Q: What does PBEsol ΔSCF on r2SCAN+rVV10 geometries give for a Ga atom (bonded to 3 C, and to N of the surface) of intact adsorbed GaMe3 on AlN(0001), with NH2 on three in four of the top Al atoms and NH3 on the rest (coverage 1.00 per nm²) (remark: its lab check passed, but had no case like this; the slab has an unscreened polarization field; the slab's own field lowers the top's lines by roughly 0.55 eV against the substrate's; its calibration, in a metal, may not carry over)?
A: The core-level Ga 2p3/2 binding energy (from the vacuum level of the adsorbate-free surface, calibrated to one measured line) is 1120.32 eV.

Task: estimate the PBEsol result for LuNiAl in P-62m, #189 (r2SCAN structure).
Answer: ballistic conductance per area (across the (0001) plane) 0.791 ×10¹⁵ S/m², ballistic conductance per area (across the (10-10) plane) 0.431 ×10¹⁵ S/m², ballistic conductance per area (across the (11-20) plane) 0.438 ×10¹⁵ S/m² and ballistic conductance per area (across the (10-11) plane) 0.762 ×10¹⁵ S/m²

Task: estimate the r2SCAN result for a tungsten substitutional on gallium (W_Ga) in β-gallium oxide in C2/m, #12 (on the Ga site with 6 O neighbours at a mean 2.00 Å, net spin 1 μB at charge +2 and 2 μB at charge +1) (remark: such energies were too low in their lab check).
Answer: vertical photoionization energy (electron release from charge +1) 1.70 eV

Q: What does r2SCAN+rVV10 give for the reaction PH2C(CH3)3(g) → PHC(CH3)3* + H* (dissociative adsorption) at the two atoms of one dimer (bare Si and bare Si) on adsorbate-free Si(001)-(2×1) (2.36 nm² cell)?
A: The zero-point correction to the activation barrier (from the adsorbed state) is -0.11 eV, the zero-point correction to the transition-state energy (relative to the separated reactants) is -0.06 eV, the zero-point correction to the adsorption energy before reaction is 0.05 eV and the zero-point correction to the reaction energy (from the separated reactants to the product) is 0.01 eV.

Q: What does r2SCAN on r2SCAN+rVV10 geometries give for one He atom in C96H54 model of a-C:H at 36 at% H (at one cell's bottleneck, in a ring of 26 C atoms, centred 1.47 Å from the nearest atom of the undisturbed glass, closest contact He to H 1.81 Å) (remark: not checked against measurements; the glass is a bond-switching model)?
A: The barrier to permeation (highest point of the easiest path through the glass, relative to the free gas) is 0.58 eV and the barrier to diffusion (highest point of the easiest path through the glass, relative to the lowest site) is 0.57 eV.

Q: What does rev-vdW-DF2//r2SCAN+rVV10 give for rearranged, initially bare β-Si3N4(0001) with 5.3 N/nm² each replaced by 3 F (1.50 nm² cell) (remark: a rebuilt layer, which a real surface needn't reach)?
A: The shift of the vacuum level from the unmodified surface (against the potential deep in the slab) is 1.28 eV.

Task: estimate the rev-vdW-DF2 result for dissociation of adsorbed CO2 into CO* and O* on Al-terminated Al3Ta(110) (remark: this method missed its lab check; the saddle has no imaginary mode on a rigid slab).
Answer: activation barrier from the adsorbed reactant 0.16 eV and energy of the transition state relative to the gas-phase reactant -0.83 eV

Q: What does CCSD(T)//ωB97X-D3(BJ) give for the gas-phase dissociative ionization e⁻ + SnMe(NH2)3 → Sn(NH2)3 + CH3⁺ + 2 e⁻ (remark: not checked against measurements)?
A: The thermochemical threshold energy at 0 K is 12.66 eV.

Task: estimate the HSE06 ΔSCF on r2SCAN+rVV10 geometries result for a C atom (bonded to 3 H and Al; one of 2 alike) of intact adsorbed AlMe2Cl on F/a-Al2O3 at 7.2 F atoms nm⁻² (coverage 0.90 per nm²) (remark: its lab check passed, but had no case like this; one small patch, and a learned potential made the glass; the surface is metastable, as it has a lower form; a bond of the surface opens).
Answer: core-level C 1s binding energy (from the vacuum level of the adsorbate-free surface, calibrated to one measured line) 289.35 eV

Task: estimate the r2SCAN+rVV10 result for vacancy-compensated La-doped Pca2₁ Hf0.5Zr0.5O2, La on 12.5% of cation sites and vacancies on 3.12% of O sites (stress-free, one quasi-random Hf14Zr14La4O62 cell, uniform polarization reversal with oxygen crossing the cation planes, through Pbcm) (remark: includes an atom's hop to another site).
Answer: mean travel of the anions relative to the cations 0.814 Å and effective charge of an anion over its travel -2.01 e

Q: What does r2SCAN+rVV10 on rev-vdW-DF2 geometries give for one Nb atom on free-standing monolayer 1H-TaS2 with one S vacancy in the upper face (remark: this method missed its lab check; noisy, as this method makes the sheet falsely magnetic)?
A: The binding energy (at its deepest site, against the free atom, positive if bound) is 5.96 eV, the energy relative to the free atom (at the transition state for passing through) is -3.45 eV, the energy relative to an adatom on the pristine sheet (at its deepest site) is -0.02 eV and the energy relative to an adatom on the pristine sheet (at the transition state for passing through) is 2.48 eV.

Q: What does HSE06 give for a rhenium substitutional on gallium (Re_Ga) in IGZO (InGaZnO4) in P2/m, #10 (with its cations ordered, in its lowest form at each charge) (remark: the supercell may bias an open shell's anisotropy; it may have changed its form; not checked against measurements)?
A: The transition level above the valence band top at a hydrostatic volume change of +1.5% (+4/+3) is 0.714 eV.

Q: What does r2SCAN give for an O atom (bonded to 3 In and 1 Ga; 3.19 Å from the defect) at interstitial H (charge -1; as H on metal; nearest metals In at 1.8 Å, Ga at 2.0 Å, Ga at 2.6 Å, Zn at 2.8 Å and In at 3.4 Å) in amorphous oxide with a metal composition of In:Ga:Zn = 5:1:3 (remark: such values missed their lab check; a learned potential made the glass; usually not the lowest form at this charge)?
A: The quadrupole coupling C_Q of ¹⁷O is -3.14 MHz and the field-gradient asymmetry η is 0.24.

Task: estimate the LDA result for layered hexagonal AlN doped with 16.7 cat% B, held flat (stress-free, one quasi-random Al40B8N48 cell) (remark: not checked against measurements).
Answer: energy relative to the wurtzite phase 290.1 meV per formula unit

Task: estimate the ωB97M(2)//PBE0-D3(BJ) result for the gas-phase reaction FeCp2 + HF → FeCpF + CpH (remark: not checked against measurements; far from the other functionals).
Answer: reaction enthalpy at 298 K 274.3 kJ/mol

Task: estimate the LC-ωPBE-D3(BJ)/SMD//B3LYP-D4 result for HCl attack on an Al(OH)2(H2O)-OAl(OH)2(H2O) cluster representing Al2O3 with Al–O bond rupture in aqueous medium (3 further explicit waters, etchant at 1 mol/L, its parts already together, a path on which the metal first binds the new group) (remark: this method missed its lab check; the metal has fewer neighbors than in many solids, so may react far more easily than its film; the metal may hold too few waters; ωB97M-V's barriers on metals are below measured ones; forms with a further bridge, which can be much lower, were left out).
Answer: Gibbs energy barrier at 25 °C (largest rise from the reactants or any minimum reached first) 57.9 kJ/mol and log10 of the Eyring rate per bond in s⁻¹ (25 °C, 1 mol/L of preassociated etchant) 2.7

Task: estimate the HSE06 result for W adatom on free-standing monolayer 2H-WSe2 (remark: the same atoms are lower as another defect; such values missed their lab check).
Answer: transition level above valence band (0/-1) 1.58 eV, transition level below conduction band (0/-1) 0.50 eV, transition level relative to the vacuum level (0/-1) -3.89 eV, transition level above valence band (-1/-2) 2.26 eV, transition level below conduction band (-1/-2) -0.18 eV and transition level relative to the vacuum level (-1/-2) -3.22 eV

Task: estimate the HSE06-D3(BJ) on r2SCAN+rVV10 geometries result for one Xe atom on free-standing monolayer h-BN with a six-atom hole (one ring) whose 6 rim atoms each carry one H (remark: r2SCAN+rVV10 missed its lab check on the few such cases measured; partly strain, at r2SCAN+rVV10's lattice constant).
Answer: energy relative to the free gas (at the transition state for passing through) 2.93 eV and barrier to pass through the sheet from its physisorption well 3.12 eV

Task: estimate the r2SCAN result for an arsenic substitutional on oxygen (As_O) in α-quartz silica in P3_221, #154.
Answer: distance from the As atom to its nearest neighbour, O (charge +1) 2.13 Å, displacement of the As atom from the lattice site (charge +1) 1.10 Å, distance from the As atom to its nearest neighbour, Si (charge 0) 2.23 Å, displacement of the As atom from the lattice site (charge 0) 0.81 Å, distance from the As atom to its nearest neighbour, Si (charge -1) 2.18 Å and displacement of the As atom from the lattice site (charge -1) 0.84 Å

Task: estimate the LAK on r2SCAN geometries result for InGaZnO4 (R3m) with Ce on 25% of the Ga sites (3.1×10²¹ cm⁻³) (crystal with Ga and Zn in separate layers, periodic array of neutral dopants, at the undoped r2SCAN lattice, no spin-orbit coupling) (remark: not checked against measurements; dopant states pin the Fermi level, so the carrier count is an estimate).
Answer: share of the conduction band edge on Ce 18 % and spin splitting of the conduction band edge (minority minus majority) 0.240 eV

Q: What does r2SCAN+rVV10 give for a single copper adatom on Ru(0001) whose surface layer is a quarter Ge (remark: this method missed its lab check on metal adatoms; the slab's magnetism may be an artefact; the added element's arrangement is assumed)?
A: The adsorption energy from the free atom (negative if bound) is -3.296 eV.

Q: What does transition-state theory on rev-vdW-DF2//r2SCAN+rVV10 give for the reaction MoO2Cl2 → MoO2Cl* + Cl* at a full inhibitor layer of trimethoxy(propyl)silane (bound by Si(nPr)(OMe)3 → SiC6H15O3* + ½ H2; 1.8 per nm²), less one molecule per cell, on bare Pt(111) (1.67 nm² cell, gas at 10 Pa) (remark: not checked against measurements; an unconfirmed saddle; with estimated vibrations)?
A: The log10 of the reverse rate constant in s⁻¹ (400 °C) is 11.6 and the log10 of the forward rate per site in s⁻¹, ignoring the reverse reaction (400 °C) is 4.2.

Q: What does r2SCAN+rVV10 give for a surface W atom (bonded to 10 W, and to C of the adsorbate; level with the adsorbate-free surface's top heavy atom) beside reacted SiMe2(NMe2)2 (split into C5H15N2Si (on W) and CH3 (on W)) on adsorbate-free W(110) (coverage 0.88 per nm²) (remark: other products may be lower)?
A: The shortest bond length W-W is 2.67 Å, the longest bond length W-W is 3.17 Å and the bond length W-C (to the adsorbate) is 2.27 Å.

Task: estimate the RPBE//r2SCAN+rVV10 result for the reaction BH3(g) → BH2* + H* (dissociative adsorption) at the two atoms of one dimer (bare Ge and bare Ge) on 2×1-reconstructed Ge(001), otherwise H-terminated (2.56 nm² cell) (remark: not checked against measurements).
Answer: adsorption energy before reaction (negative if bound) -0.94 eV